First-principles data

V3Mn3Sn2 [Pm] (at 7.5 GPa) was studied in PBEsol, where its net moment equals 0.40 μB/atom.